Computed values

Task: estimate the DFT (LDA) result for KMoIn2F6 (Fm-3m).
Answer: net magnetic moment μ 0.30 μ_B/atom

Task: estimate the WC result for Co2AgAl (P-6m2).
Answer: net magnetic moment μ 0.47 μ_B/atom

Q: What does DFT-HSE06 give for Ti2VS4Se2 (P3m1)?
A: The net magnetic moment μ is 0.12 μ_B/atom.

Q: What does DFT-PBE give for NbV2MoO6 (R3) (remark: doubtful)?
A: The net magnetic moment μ is 0.27 μ_B/atom.

Task: estimate the PBE+D2 result for Co8SiN (P-42m).
Answer: net magnetic moment μ 0.84 μ_B/atom

Q: What does DFT-PBE give for Ni2GaGe4 (P4/mbm)?
A: The net magnetic moment μ is 0.00 μ_B/atom.

Q: What does DFT-r2SCAN give for MnTe (P63/mmc) (at 6 GPa)?
A: The net magnetic moment μ is 0.00 μ_B/atom.

Task: estimate the RPBE result for A-type gadolinium(III) oxide (+2.4% uniaxial strain along [0001]).
Answer: net magnetic moment μ 2.80 μ_B/atom

Q: What does DFT-PBE give for a two-dimensional (2D) nanosheet of iron(II) chloride?
A: The net magnetic moment μ is 1.33 μ_B/atom.

Q: What does revTPSS give for terbium mononitride (Fm-3m)?
A: The net magnetic moment μ is 3.04 μ_B/atom.
In experiments on it, the saturation moment per atom is 3.15 μB (0 K).

Task: estimate the DFT (LDA) result for AlVAs2I2 (Cm) (-1.5% uniaxial strain along [010]).
Answer: net magnetic moment μ 0.00 μ_B/atom

Q: What does PBE+rVV10L+U give for manganese monosulfide (R-3m) (+1.6% uniaxial strain along [0001], other dimensions held)?
A: The net magnetic moment μ is 0.00 μ_B/atom.